Compound, Space group, System, Method, Remark, Result, experiment
21R-SiC, -, "Ga atom occupying a Si lattice site (site 2 of 7), 4.76% Ga-doped", GFN1-xTB (tight binding), -, calculated widest gap near the Fermi level 2.092 eV; calculated gap between filled and empty levels 0.000 eV, "undoped SiC (21R, R3m): band gap 2.86 eV (exciton energy gap, at 4.2 or 6 K)"
ordered In0.4Ga0.6Sb, Cm, "neutral Ga interstitial, calculated in a cell of 30 atoms", r2SCAN, -, density of states within about 0.4 eV of the Fermi level 0.196 states/eV per atom, -
SnHfS4, P-3m1, "As atom occupying a S lattice site (next to 3 Hf), 1-in-16 replacement", PBE0, doubtful, net spin moment of the cell 0.000 μB; largest spin moment on one atom 0.000 μB, -
ordered In0.5Ga0.5Se, P-3m1, -, r2SCAN+D3(BJ), -, lattice constant a 3.879 Å; lattice constant c 16.59 Å; density 5.263 g/cm³; mean distance to the nearest neighbour 2.555 Å; mean spacing of the layers 8.293 Å, -
ordered In0.5Al0.5N, Pmn21, "(010) surface, 11.8 Å slab", PBE, -, mean distance to the nearest neighbour 1.962 Å; distance between the film's outermost nuclei 10.63 Å; shortest distance between two atoms 1.877 Å, -
Fe4CoPtNi2, P4/mmm, "Zn substituting for Ni (next to 8 Fe and 4 Pt), 1 in 8", PBEsol, -, density of states within about 0.4 eV of the Fermi level 0.904 states/eV per atom; spin polarisation near the Fermi level -25.43 %; net spin moment of the cell 52.47 μB; largest spin moment on one atom 2.599 μB, -
PbPd2Lu2, P4/mbm, "(100) surface, 11.5 Å slab", PET-OMat-S (machine-learned potential), -, surface energy 1.0 J/m2, -
Zn2CdS2Se, I-4m2, "neutral interstitial Cu atom, 30-atom supercell, elemental reference states", PET-MAD-S 1.6 (machine-learned potential), -, formation energy 1.5 eV, -